Mg-Sc-In compound MgSc2In3 (No. 10)
functional: HISS
calculated band gap: 0.0 eV

Mo-Ru-Rh-Pt compound MoRuRhPt (No. 47)
functional: r2SCAN meta-GGA
cell parameter a: 3.776 angstrom
unit cell dimension b: 3.841 angstrom
c-axis lattice parameter: 3.959 angstrom
density ρ: 14.31 g/cm³
average nearest-neighbor distance: 2.693 angstrom

cubic antiperovskite Sr3GeO (Pm-3m), on the lattice of Sr3SnO
functional: HISS+SOC
calculated band gap: 0.4 eV

barium palladium bismuth oxide (BaPdBiO6) (No. 149)
functional: DFT (PBEsol)
formation energy: -1.2 eV per atom

Pt-Pd-Al compound PtPd2Al (No. 123)
functional: DFT (PBEsol)
electronic DOS in a window of about ±0.2 eV centered on the Fermi energy: 0.788 states/eV per atom
mean Fermi speed: 3.659 10⁵ m/s
Hill-averaged shear modulus G_H: 76.41 GPa
E_Hill: 204.6 GPa
elastic stiffness coefficient c11: 271.6 GPa
elastic stiffness coefficient c12: 181.0 GPa

MgAg2SnS4 (I-42m)
functional: DFT (PBEsol)
volume per atom: 23 A^3/atom

strontium calcium bromide (SrCaBr2) (No. 166), +3% axial strain along [1-100] at fixed cross-section
functional: BLYP
electronic DOS in a window of about ±0.2 eV centered on the Fermi energy: 0.497 states/eV per atom
mean Fermi speed: 3.242 10⁵ m/s
E_strained − E_unstrained: 2.023 meV per atom
stress along the uniaxial loading direction (positive for tension): 0.556 GPa

Hf-Co-Al compound HfCoAl5 (No. 123)
functional: r2SCAN meta-GGA
formation energy: -0.4 eV per atom

hafnium tin oxide (HfSn3O8) (No. 47)
functional: GW (G0W0 from r2SCAN)
calculated band gap: 3.6 eV

InGa2Al2Sb5 (I-4m2)
functional: HSE06 hybrid DFT
calculated band gap: 1.0 eV

CaRu2Sb2 (I4/mmm)
functional: HSE06 hybrid DFT
remark: without LO-TO splitting
highest optical phonon frequency at Γ: 262 cm-1

barium strontium oxide (BaSrO4) (No. 65), (100) in-plane biaxial strain of -0.5%
functional: DFT-LDA
volume per atom: 14 A^3/atom

SrYAgSSe2 (No. 63)
functional: PET-MAD-S 1.6+D3(BJ) (machine-learned potential)
formation energy: -1.8 eV per atom

cobalt germanide (Co5Ge) (No. 10)
functional: DFT (PBEsol)
remark: doubtful: it relaxed to a cell whose proportions differ from the given one's by over 8%
magnetic moment: 1.0 Bohr magnetons per atom

palladium indium antimonide (Pd9InSb2) (No. 164), with the lattice vectors of Ni9InSb2
functional: DFT (PBEsol)
lowest Γ-point phonon frequency excluding acoustic modes (imaginary reported as negative): 111.0 cm-1

sodium gold bromide (Na2AuBr) (No. 225)
functional: DFT (PBEsol)
calculated band gap: 1.1 eV